Calculated properties

| Crystal | Space group | Method | Formation energy [eV per atom] |
|---|---|---|---|
| ThCu2Ge2 | I4/mmm | r²SCAN | -0.5 |
| RbNdTa2O7 | P4/mmm | r²SCAN | -3.2 |
| Mg2Pd4In3 | P-3m1 | r²SCAN | -0.6 |
| CsTlMgBr4 | P2_1/m | r2SCAN+rVV10 | -1.6 |
| BiCu2O3 | C2/m | r2SCAN+U | -0.9 |
| CoNiCu | P4/nmm | r²SCAN | 0.0 |
| Sr2YIrO6 | Fm-3m | r²SCAN | -2.6 |
| Y2MnIr2 | Immm | r²SCAN | -0.8 |
| MnNi2Cu | I-4m2 | r²SCAN | -0.1 |
| WCrMn2Fe2Al2 | P-4m2 | r²SCAN | -0.1 |
| Mg2Ir5SnB2 | P4/mbm | r²SCAN | -0.5 |
| La2Cu5Ga | Cmcm | r²SCAN | -0.2 |
| Sc6Hf3Zr | P21/m | r²SCAN | 0.1 |
| CoTaTe2 | P3m1 | r2SCAN+rVV10 | -0.4 |
| HgPaCl2 | R-3m | r2SCAN+rVV10 | -1.4 |
| HfNiC | P-62m | r²SCAN | -0.4 |
| CsErS2 | P6_3/mmc | r2SCAN+rVV10 | -2.2 |
| La4SeBr5 | C2/m | r2SCAN+rVV10 | -2.0 |
| CrNiP2 | Pmc2_1 | r²SCAN | -0.5 |
| CaBi2GaO6 | R3 | r²SCAN | -1.8 |
| Y5IrGe2 | Pnma | r²SCAN | -0.9 |
| Mg3Au7 | C2/m | r²SCAN | -0.4 |
| YCu4Al | Cmmm | r²SCAN | -0.3 |
| La2InGa2 | P4/mbm | r²SCAN | -0.7 |